First-principles data

Q: What does PBEsol give for As2 Br2 Mn1 V1 (#6) (at p = 1.5 GPa)?
A: The longest As–X distance (X = first-shell neighbor) is 2.415 Å and the volumetric change is -3.391 %.

Q: What does PBE give for ordered In<sub>0.5</sub>Al<sub>0.5</sub>P<sub>0.5</sub>As<sub>0.5</sub> (#25) (ε<sub>biax</sub> = -3% in the (001) plane)?
A: The longest As–X distance (X = first-shell neighbor) is 2.610 Å and the strain perpendicular to the (001) plane is 3.012 %.

Q: What does PBE+D3(BJ) give for ordered Se<sub>1.5</sub>S<sub>5.5</sub>As (#2) ([001] axis strained uniaxially by -1.6%)?
A: The longest As–X distance (X = first-shell neighbor) is 2.255 Å and the mean ε<sub>trans</sub> is 0.223 %.

Task: estimate the PBE result for As1 Co2 S2 Sb1 (#4) (ε<sub>biax</sub> = -0.8% in the (001) plane).
Answer: longest As–X distance (X = first-shell neighbor) 2.397 Å and strain perpendicular to the (001) plane 0.296 %

Task: estimate the PBE+D3(BJ) result for As1 F1 P1 Sb2 (#12) (ε<sub>biax</sub> = +2% in the (001) plane).
Answer: longest As–X distance (X = first-shell neighbor) 2.732 Å and strain perpendicular to the (001) plane -1.452 %

Q: What does PBE give for As1 B2 In2 N3 (#8) (at p = 5 GPa)?
A: The longest As–X distance (X = first-shell neighbor) is 2.132 Å and the volumetric change is -3.901 %.

Task: estimate the r2SCAN result for As7 Ga5 In2 (#1) (ε<sub>biax</sub> = +2.4% in the (100) plane).
Answer: longest As–X distance (X = first-shell neighbor) 2.663 Å and strain perpendicular to the (100) plane -1.382 %

Task: estimate the PBEsol result for As2 Mn3 P2 W1 (#6) (ε<sub>biax</sub> = +2.4% in the (001) plane).
Answer: longest As–X distance (X = first-shell neighbor) 2.823 Å and strain perpendicular to the (001) plane -1.934 %

Q: What does PBEsol give for As4 In6 N1 P1 (#25) (ε<sub>biax</sub> = -2.4% in the (001) plane)?
A: The longest As–X distance (X = first-shell neighbor) is 2.642 Å and the strain perpendicular to the (001) plane is 2.827 %.

Q: What does r2SCAN give for As1 Mg1 O6 V1 (#8) (at p = 3 GPa)?
A: The longest As–X distance (X = first-shell neighbor) is 1.903 Å and the volumetric change is -12.73 %.

Task: estimate the LDA result for Al3 As7 Ga4 (#8) (ε<sub>biax</sub> = +1.2% in the (100) plane).
Answer: longest As–X distance (X = first-shell neighbor) 2.464 Å and strain perpendicular to the (100) plane -0.672 %

Task: estimate the PBEsol result for As4 Co1 Mn1 (#10) (ε<sub>biax</sub> = -1% in the (001) plane).
Answer: longest As–X distance (X = first-shell neighbor) 2.504 Å and strain perpendicular to the (001) plane 0.376 %

Task: estimate the PBE result for As1 Cl1 Cu1 Ga1 (#24) (at p = 8 GPa).
Answer: longest As–X distance (X = first-shell neighbor) 2.335 Å and volumetric change -14.58 %

Q: What does PBE+D3(BJ) give for Al1 As2 I2 V1 (#8) ([010] axis strained uniaxially by -4.5%)?
A: The longest As–X distance (X = first-shell neighbor) is 2.585 Å and the mean ε<sub>trans</sub> is 0.101 %.

Q: What does PBEsol give for In2AlAs3 (Cc) (+1% biaxial strain in the (010) plane)?
A: The longest As–X distance (X = first-shell neighbor) is 2.663 Å and the strain perpendicular to the (010) plane is -0.660 %.

Q: What does PBEsol give for Nb2AsP (Imm2)?
A: The longest As–X distance (X = first-shell neighbor) is 2.603 Å.

Task: estimate the PBE result for As1 Bi1 F12 Li2 (#2) (ε<sub>biax</sub> = -0.8% in the (001) plane).
Answer: longest As–X distance (X = first-shell neighbor) 1.769 Å and strain perpendicular to the (001) plane 0.370 %

Q: What does r²SCAN+D3(BJ) give for arsenic sulfoiodide (AsSI) (#62) (ε<sub>biax</sub> = +2% in the (001) plane)?
A: The longest As–X distance (X = first-shell neighbor) is 2.573 Å and the strain perpendicular to the (001) plane is -1.262 %.

Task: estimate the r2SCAN result for ordered InP<sub>0.375</sub>As<sub>0.625</sub> (#6) (ε<sub>biax</sub> = -2% in the (001) plane).
Answer: longest As–X distance (X = first-shell neighbor) 2.640 Å and strain perpendicular to the (001) plane 1.187 %

Q: What does PBE+D3(BJ) give for ordered As<sub>2</sub>S<sub>1.5</sub>Se<sub>1.5</sub> (#8) (ε<sub>biax</sub> = -0.75% in the (100) plane)?
A: The longest As–X distance (X = first-shell neighbor) is 2.794 Å and the strain perpendicular to the (100) plane is 0.496 %.

Task: estimate the PBEsol result for RbKAs2F12 (P-1).
Answer: longest As–X distance (X = first-shell neighbor) 1.755 Å

Task: estimate the r2SCAN result for Al1 As2 In2 P1 (#44).
Answer: longest As–X distance (X = first-shell neighbor) 2.639 Å

Task: estimate the PBEsol result for ordered In<sub>0.4</sub>Ga<sub>0.4</sub>Al<sub>0.2</sub>As (#44) (ε<sub>biax</sub> = +2.4% in the (001) plane).
Answer: longest As–X distance (X = first-shell neighbor) 2.628 Å and strain perpendicular to the (001) plane -2.500 %

Q: What does PBE give for Al5GaAs4Sb2 (P1) (-2% biaxial strain in the (100) plane)?
A: The longest As–X distance (X = first-shell neighbor) is 2.488 Å and the strain perpendicular to the (100) plane is 1.260 %.